{"compound": "the gas-phase reaction TiBr → Ti + Br", "method": "a collision-limit estimate on CCSD(T)//PBE0-D3(BJ)", "remark": "not checked against measurements; a ground state's spin is unsure", "log10 of an upper bound on the high-pressure rate constant in s⁻¹ at 200 °C": -23.7, "log10 of an upper bound on the high-pressure rate constant in s⁻¹ at 300 °C": -17.0, "log10 of an upper bound on the high-pressure rate constant in s⁻¹ at 400 °C": -12.3}
{"compound": "gas-phase reaction SiF3(OPh) → SiF3 + OPh", "method": "a collision-limit estimate on ωB97M(2)//PBE0-D3(BJ)", "remark": "not checked against measurements", "log10 of an upper bound on the high-pressure rate constant in s⁻¹ at 200 °C": -29.9, "log10 of an upper bound on the high-pressure rate constant in s⁻¹ at 300 °C": -21.3, "log10 of an upper bound on the high-pressure rate constant in s⁻¹ at 400 °C": -15.2}
{"compound": "gas-phase reaction AlBr3(NH3) → AlBr3 + NH3", "method": "a collision-limit estimate on r²SCAN-D4//PBE0-D3(BJ)", "remark": "not checked against measurements", "log10 of an upper bound on the high-pressure rate constant in s⁻¹ at 200 °C": 0.6, "log10 of an upper bound on the high-pressure rate constant in s⁻¹ at 300 °C": 3.5, "log10 of an upper bound on the high-pressure rate constant in s⁻¹ at 400 °C": 5.6}
{"compound": "gas-phase reaction Ga(mmp) → Ga + mmp", "system": "mmp: 1-methoxy-2-methyl-2-propoxo", "method": "a collision-limit estimate on ωB97M(2)//PBE0-D3(BJ)", "remark": "not checked against measurements", "log10 of an upper bound on the high-pressure rate constant in s⁻¹ at 200 °C": -30.9, "log10 of an upper bound on the high-pressure rate constant in s⁻¹ at 300 °C": -22.5, "log10 of an upper bound on the high-pressure rate constant in s⁻¹ at 400 °C": -16.6}
{"compound": "gas-phase reaction Zr(NMe2)3(NEtMe) → Zr(NMe2)3 + NEtMe", "method": "a collision-limit estimate on PBE0-D3(BJ)", "remark": "not checked against measurements", "log10 of an upper bound on the high-pressure rate constant in s⁻¹ at 200 °C": -19.2, "log10 of an upper bound on the high-pressure rate constant in s⁻¹ at 300 °C": -12.4, "log10 of an upper bound on the high-pressure rate constant in s⁻¹ at 400 °C": -7.6}
{"compound": "gas-phase reaction Al(acac)3 → Al(acac)2 + acac", "system": "acac: acetylacetonato", "method": "a collision-limit estimate on ωB97M(2)//PBE0-D3(BJ)", "remark": "not checked against measurements; the program warned about an electronic state", "log10 of an upper bound on the high-pressure rate constant in s⁻¹ at 200 °C": -30.5, "log10 of an upper bound on the high-pressure rate constant in s⁻¹ at 300 °C": -21.4, "log10 of an upper bound on the high-pressure rate constant in s⁻¹ at 400 °C": -15.0}
{"compound": "gas-phase reaction WCl5(AsH3) → WCl5 + AsH3", "method": "a collision-limit estimate on CCSD(T)//PBE0-D3(BJ)", "remark": "not checked against measurements; spin-orbit coupling is treated only roughly", "log10 of an upper bound on the high-pressure rate constant in s⁻¹ at 200 °C": 11.6, "log10 of an upper bound on the high-pressure rate constant in s⁻¹ at 300 °C": 12.5}
{"compound": "gas-phase reaction InH2(tBu) → InH2 + tBu", "method": "a collision-limit estimate on ωB97M(2)//PBE0-D3(BJ)", "remark": "not checked against measurements", "log10 of an upper bound on the high-pressure rate constant in s⁻¹ at 200 °C": -6.4, "log10 of an upper bound on the high-pressure rate constant in s⁻¹ at 300 °C": -2.1, "log10 of an upper bound on the high-pressure rate constant in s⁻¹ at 400 °C": 0.9}